| compound | space group | case | functional | result |
|---|---|---|---|---|
| YAg2Si2 | I4/mmm | - | LDA | D(E) averaged from about 0.2 eV below to about 0.2 eV above E_F 0.215 states/eV per atom |
| Ta₃Cr₂ | I4/mmm | - | PBEsol | D(E) averaged from about 0.2 eV below to about 0.2 eV above E_F 1.125 states/eV per atom |
| Hf₂Mo | C2/m | lattice parameters set to Ti₂Mo values | PBEsol | D(E) averaged from about 0.2 eV below to about 0.2 eV above E_F 0.852 states/eV per atom |
| TiNbMo₆ | P4/mmm | shear strain of +1.5% between the [110] and [001] directions | rMS-RPBEl | D(E) averaged from about 0.2 eV below to about 0.2 eV above E_F 0.599 states/eV per atom |
| KLaAs | Imm2 | - | r2SCAN | D(E) averaged from about 0.2 eV below to about 0.2 eV above E_F 0.493 states/eV per atom |
| NiCuAl2 | P4/mmm | - | TM | D(E) averaged from about 0.2 eV below to about 0.2 eV above E_F 0.238 states/eV per atom; average Fermi velocity 8.819 10⁵ m/s |
| TaPt₂Se₃Te₃ | P3m1 | lattice parameters set to VPt₂Se₃Te₃ values | r²SCAN+D3(BJ) | D(E) averaged from about 0.2 eV below to about 0.2 eV above E_F 0.400 states/eV per atom |
| NbPt₅Zn₂ | I4/mmm | (001) in-plane biaxial strain of -1% | MS-PBEl | D(E) averaged from about 0.2 eV below to about 0.2 eV above E_F 0.398 states/eV per atom |
| Au2Pb5 | R-3m | at 0.5 GPa | r2SCAN | D(E) averaged from about 0.2 eV below to about 0.2 eV above E_F 0.512 states/eV per atom |
| HfCu4Cd | F-43m | - | HSE06 | D(E) averaged from about 0.2 eV below to about 0.2 eV above E_F 0.098 states/eV per atom; G_H 69.97 GPa; E_VRH 177.7 GPa; C11 209.0 GPa; C12 88.21 GPa; C44 77.17 GPa |
| kotulskite (PdTe) | P63/mmc | +1.12% shear strain between [0001] and [1-100] | mBEEF | D(E) averaged from about 0.2 eV below to about 0.2 eV above E_F 0.500 states/eV per atom; average Fermi velocity 6.062 10⁵ m/s |
| β-uranium sesquinitride | - | - | r2SCAN | D(E) averaged from about 0.2 eV below to about 0.2 eV above E_F 0.492 states/eV per atom; electron spin polarization in an energy window around E_F 100 %; maximum atom-resolved spin moment 1.252 μB |
| VBAsO | P4/nmm | - | SCAN+rVV10 | D(E) averaged from about 0.2 eV below to about 0.2 eV above E_F 0.305 states/eV per atom; electron spin polarization in an energy window around E_F 81.82 %; maximum atom-resolved spin moment 2.313 μB |
| Ta₄SnC₂As | P-6m2 | (0001) in-plane biaxial strain of +1.6% | PBEsol | D(E) averaged from about 0.2 eV below to about 0.2 eV above E_F 0.379 states/eV per atom; ΔE vs. the undeformed cell 5.024 meV atom⁻¹; mean in-plane stress σ_∥ (positive = tensile) 3.408 GPa |
| LiRuSe₃ | R-3 | - | r2SCAN | D(E) averaged from about 0.2 eV below to about 0.2 eV above E_F 0.756 states/eV per atom |
| CsRbBi₃ | Fmmm | - | LDA | D(E) averaged from about 0.2 eV below to about 0.2 eV above E_F 0.259 states/eV per atom |
| Y4Pt3Ga | Pmm2 | - | HISS+SOC | D(E) averaged from about 0.2 eV below to about 0.2 eV above E_F 0.548 states/eV per atom |
| CoAgPtNiAl₄ | Pmmm | - | vdW-DF-C09 | D(E) averaged from about 0.2 eV below to about 0.2 eV above E_F 0.444 states/eV per atom; electron spin polarization in an energy window around E_F -7.19 %; maximum atom-resolved spin moment 0.283 μB |
| ε-tantalum nitride | P-62m | - | PBEsol | D(E) averaged from about 0.2 eV below to about 0.2 eV above E_F 0.097 states/eV per atom |
| Ag₂Cu₃Al₅ | Cm | (100) in-plane biaxial strain of -1.6% | LDA | D(E) averaged from about 0.2 eV below to about 0.2 eV above E_F 0.228 states/eV per atom |
| SnNi₃ | I4/mmm | - | PBEsol | D(E) averaged from about 0.2 eV below to about 0.2 eV above E_F 0.919 states/eV per atom; G_H 70.86 GPa; E_VRH 189.0 GPa; C11 258.1 GPa; C12 148.2 GPa; C13 160.8 GPa |
| CuGe | Immm | - | LDA | D(E) averaged from about 0.2 eV below to about 0.2 eV above E_F 0.322 states/eV per atom; average Fermi velocity 8.173 10⁵ m/s |
| ZrNiSi3 | Cmmm | at 3 GPa | PBEsol | D(E) averaged from about 0.2 eV below to about 0.2 eV above E_F 0.210 states/eV per atom |
| CdAsP | C2 | under an applied pressure of 2 GPa | r2SCAN | D(E) averaged from about 0.2 eV below to about 0.2 eV above E_F 0.295 states/eV per atom |